Computed values

With r²SCAN, we obtain for an H atom (of a hydroxyl; nearest O at 0.980 and 2.06 Å; its O has Ga at 1.96 Å (which has 4 O), Zn at 2.07 Å (4 O), Ga at 2.09 Å (4 O)) at interstitial H (charge -1; as a hydroxyl; nearest metals Ga at 2.3 Å, Ga at 2.6 Å, Zn at 2.6 Å, Ga at 2.7 Å and In at 2.9 Å) in amorphous indium gallium zinc oxide with an atomic ratio of In:Ga:Zn = 3:2:1 (remark: such values missed their lab check, which had only other elements; a learned potential made the glass; it may ionize in a larger cell; metals trap two of the electrons, and in HSE06 such forms are almost never as stable as charge +1) a quadrupole coupling C_Q of ²H of 0.251 MHz and a field-gradient asymmetry η of 0.05.

Calculations on SiH2I2 adsorbed on Si-terminated IrSi(011) (axes b < a < c) precovered with 2.5 CH2CHCH2 per nm² (1.57 nm² cell) with rev-vdW-DF2 (remark: it may split as it lands) yield a I-Si bond length within the adsorbate of 2.46 Å and a Si-H bond length within the adsorbate of 1.49 Å.

Calculations on TaCl5* → TaCl4* + Cl* on I-precovered, Al-terminated Al3Ta(110) (4.3 I/nm²) (surface cell area 1.4 nm²) with r2SCAN+rVV10//rev-vdW-DF2 (remark: the same calculation in rev-vdW-DF2 missed its lab check on clean surfaces' barriers; any barrier to entering the layer is left out) yield an energy of the transition state relative to the gas-phase reactant of -0.21 eV.

With r²SCAN, we obtain for a silicon vacancy close to the Si(111)/Si3N4 interface (d = 7.0 Å into Si from interface 1, 4 bonded Si neighbours) (remark: one site in one model; shallow levels aren't counted) a stable charge with the Fermi level at the VBM of Si of 0.00 e and a stable charge with the Fermi level at the CBM of Si of -1 e.

Calculations on [TeO(OH)2(H2O)](aq) + C2H2O4(aq) = [Te(C2HO4)(OH)3](aq) + H2O (ligand, in any protonation state: oxalate) with PBE0-D3(BJ)/SMD//B3LYP-D4 with no outer waters (remark: not checked against measurements, and ωB97M-V/SMD's mean absolute error on binding constants is 9.3 log units) yield a log10 of the equilibrium constant at 25 °C of 5.7.

Calculations on cubic diamond (Fd-3m) with 3.12% substitution of C by In (dopant density 5.5×10²¹ cm⁻³) (periodically repeated neutral dopants, lattice constants fixed at the undoped r2SCAN values, no SOC) with HSE06 on r2SCAN geometries (remark: not checked against measurements; its carriers are neither clearly free nor bound) yield a shift of the conduction band edge on doping (aligned at the host's cores) of 0.189 eV, a spectral weight kept by the conduction band edge of 77 % and a share of the conduction band edge on In of 6.7 %.

With DD-PBE0 on HSE06 geometries, we obtain for Y on Ge's site in rutile GeO2 in P42/mnm (charge 0, spin 1/2, about Cs symmetry, nucleus: Ge with 6 O at 1.88 to 1.91 Å, 4.28 Å from the atom with the most spin, mean of 2 alike) (remark: the isotropic part lacks core polarization) an isotropic ⁷³Ge hyperfine coupling a of 1.31 MHz and an axial ⁷³Ge hyperfine coupling b (A∥ = a + 2b) of -0.10 MHz.

Calculations on the reaction Si3H8* → SiH3SiHSiH3* + H* on Co/Si-terminated CoSi(100) precovered with 0.6 iPr-dad per nm² (1.56 nm² cell, iPr-dad: 1,4-diisopropyl-1,4-diazabutadiene) with rev-vdW-DF2 (remark: this method missed its lab check on clean surfaces' barriers; the clean surface's value is doubtful; the clean surface's cell may differ in width) yield an energy of the transition state less that on the clean surface, both relative to the gas of -0.04 eV.

With rev-vdW-DF2, we obtain for substitutional Si at the B site with an adjacent H adatom in a freestanding h-BN monolayer (remark: depends on the cell's size; a lower bound, as the guest's own compounds aren't counted; not checked against measurements) a formation energy when neutral (B-rich, with Si from diamond-structure Si and H from H2 gas) of 1.30 eV and a formation energy when neutral (N-rich, with Si from diamond-structure Si and H from H2 gas) of -1.25 eV.

Calculations on the band of the antisymmetric Ga-C stretch of CH3 bonded to Ga (one mode per cell) at the reacting site after the step GaMe3 → GaMe2* + Me* on bare Ru(0001) surface (cell area 1.0 nm²) with rev-vdW-DF2 (remark: the product may have lower forms) yield a mean length of the stretching bonds of 2.004 Å.

With r2SCAN+rVV10//rev-vdW-DF2, we obtain for the reaction cyclo[CH2CH2CH2CH2CH]* → cyclo[CH2CH2CH2CHCH]* + H* on Si-terminated Mo5Si3(110) (remark: not checked against measurements) a reaction energy (each species adsorbed separately) of -0.65 eV.

Calculations on the reaction Si-O + NH3 → Si-NH2 + H-O of one molecule with one Si-O bond in amorphous phase of Y2Si2O7 (for one representative 1.67 Å Si–O bond, attacked Si coordinated by 4 O, leaving O by 2 Si, Si–O–Si angle 123°) with r2SCAN+rVV10 (remark: a learned potential made the glass; other bonds change too; rough, as the saddle's unstable mode wasn't resolved) yield a zero-point correction to the transition-state energy (relative to the free gas and the empty glass) of 0.12 eV.